Computed values

Task: estimate the r2SCAN meta-GGA result for MgCaLiSiN3 (C2/m, monoclinic) (at 300 K).
Answer: frequency below which heat is carried (50%) 96 cm-1 and frequency below which heat is carried (90%) 340 cm-1